DFT results

Q: What does r2SCAN+rVV10//rev-vdW-DF2 give for SiH4 adsorbed on the Si-terminated CoSi2(111) surface pre-covered by 5.4 Co nm⁻² (cell cross-section 1.12 nm^2) (remark: the same calculation in rev-vdW-DF2 missed its lab check on clean surfaces; may include the slab's own magnetism; an adsorbed state may be short-lived; it may split as it lands)?
A: The E_ads (negative if bound) is -1.58 eV.

Task: estimate the rev-vdW-DF2 result for Al(N(CH3)2)2(Me-amd) adsorbed on Al/Cu-terminated θ-CuAl2(101) (Me-amd: N,N'-dimethylacetamidinate) (remark: this method missed its lab check).
Answer: E_ads (negative if bound) -2.24 eV and formation energy referenced to solid Al and gas-phase CH4, NH3 and H2 4.47 eV

Q: What does rev-vdW-DF2 give for SiHCl3 adsorbed on Si-terminated IrSi(011) (axes b < a < c) precovered with 5.1 F per nm² (1.57 nm² cell) (remark: this method missed its lab check on clean surfaces)?
A: The E_ads (negative if bound) is -0.47 eV and the adsorption energy relative to that on the clean surface (positive = destabilized) is 0.00 eV.

Task: estimate the ωB97M-V//r2SCAN+rVV10 result for O3/m-ZrO2(001) (clean surface) (molecular adsorption, coverage 0.93 nm⁻²) (remark: the surface is metastable, as it has a lower form; at best metastable, as a reacted form is lower in r2SCAN+rVV10; a bond of the surface opens).
Answer: adsorption energy E_ads (negative = exothermic) -2.00 eV

Q: What does HSE06-D3//r2SCAN+rVV10 give for adsorbed NO on a fluorinated wz-ZnO (10-10) surface carrying 11.9 F atoms per nm² (molecular adsorption, coverage 0.75 nm⁻²) (remark: not checked against measurements; the gap nearly closes, so it's sensitive to the cell and method; the surface is metastable, as it has a lower form)?
A: The adsorption energy E_ads (negative = exothermic) is -0.19 eV.

Task: estimate the HSE06-D3//r2SCAN+rVV10 result for SiH2Cl2 adsorbate on a bare β-Si3N4(10-10) slab (molecular adsorption, coverage 0.76 nm⁻²) (remark: not checked against measurements; at best metastable, as a reacted form is lower in r2SCAN+rVV10).
Answer: adsorption energy E_ads (negative = exothermic) -1.23 eV

Q: What does HSE06-D3//r2SCAN+rVV10 give for clean GaAs(110) with adsorbed AsH3 (molecular adsorption, coverage 0.74 nm⁻²) (remark: the same calculation in r2SCAN+rVV10 missed its lab check)?
A: The adsorption energy E_ads (negative = exothermic) is -0.84 eV.

Task: estimate the ωB97M-V//r2SCAN+rVV10 result for EtOH adsorbed on bare InAs(110) (molecular adsorption, coverage 0.64 nm⁻²) (remark: the same calculation in r2SCAN+rVV10 missed its lab check).
Answer: adsorption energy E_ads (negative = exothermic) -1.01 eV

Q: What does HSE06-D3//r2SCAN+rVV10 give for XeF2/m-HfO2(001) (clean surface) (molecular adsorption, coverage 0.95 nm⁻²) (remark: not checked against measurements; the surface is metastable, as it has a lower form; at best metastable, as a reacted form is lower in r2SCAN+rVV10)?
A: The adsorption energy E_ads (negative = exothermic) is -0.86 eV.

Task: estimate the rev-vdW-DF2 result for Al(CH3CH(CH2)CH3)3 adsorbed on Al-terminated RuAl(100) precovered with 1.9 CH3CH(CH2)CH3 per nm² (cell cross-section 1.61 nm^2) (remark: this method missed its lab check on clean surfaces).
Answer: E_ads (negative if bound) -1.68 eV and adsorption energy relative to that on the clean surface (positive = destabilized) 0.01 eV

Task: estimate the optB88-vdW//rev-vdW-DF2 result for RuO4 adsorbed on Ru(10-15) already carrying 14.8 H adatoms per square nanometre (cell cross-section 1.35 nm^2) (remark: the same calculation in rev-vdW-DF2 missed its lab check on clean surfaces; the layer rearranges into a higher form than its reference, and a lower one may exist; the layer has a lower arrangement that the search missed).
Answer: E_ads (negative if bound) -4.40 eV

Q: What does rev-vdW-DF2//r2SCAN+rVV10 give for CF2 adsorbed on α-cristobalite SiO2(101) with 4.9 Si-H per nm² (molecular adsorption, coverage 0.61 nm⁻²) (remark: not checked against measurements; at best metastable, as a reacted form is lower in r2SCAN+rVV10)?
A: The adsorption energy E_ads (negative = exothermic) is -0.15 eV.

Q: What does optB88-vdW//rev-vdW-DF2 give for the Rh(CH2CHCH2)(CO)2 adsorbate on the RhAl(110) slab with mixed Al–Rh termination and a pre-existing Al adlayer of 15.8 atoms/nm² (cell cross-section 1.01 nm^2) (remark: the same calculation in rev-vdW-DF2 missed its lab check on clean surfaces; the surface itself rearranges)?
A: The E_ads (negative if bound) is -2.27 eV.

Task: estimate the rev-vdW-DF2 result for Cl/CoAl(110) (Al/Co termination, Co precoverage 17.6 nm⁻²) (cell cross-section 0.91 nm^2) (remark: this method missed its lab check on clean surfaces).
Answer: E_ads (negative if bound) -4.06 eV and adsorption energy relative to that on the clean surface (positive = destabilized) -0.25 eV

Task: estimate the RPBE-D3//r2SCAN+rVV10 result for SiHMe3 adsorbed on bare rutile TiO2(110) (molecular adsorption, coverage 0.87 nm⁻²) (remark: not checked against measurements; depends on the slab's thickness; at best metastable, as a reacted form is lower in r2SCAN+rVV10).
Answer: adsorption energy E_ads (negative = exothermic) -0.92 eV

Q: What does r2SCAN+rVV10 give for AlEt3 adsorbed on a free monolayer of WS2 (coverage 0.72 per nm², intact) (remark: not checked against measurements; counts from the monomer, though the vapour can be largely dimers)?
A: The adsorption energy E_ads (negative = exothermic) is -0.74 eV.